Simulation summary

r²SCAN gives Ni<sub>2</sub>Pd<sub>2</sub>TiZr<sub>2</sub>As<sub>4</sub> (space group Pm) ((001) plane strained biaxially by -3%) a longest Ni bond length in the first coordination shell of 2.846 Å and a lattice strain Δd/d<sub>0</sub> of the (001) planes of 2.604 %.
PBEsol gives Ni<sub>3</sub>Pt<sub>2</sub>Co<sub>2</sub> (space group C2/m) (uniaxial strain ∥ [010]: +0.8%) a longest Ni bond length in the first coordination shell of 2.604 Å and an average strain perpendicular to the loading direction of -0.295 %.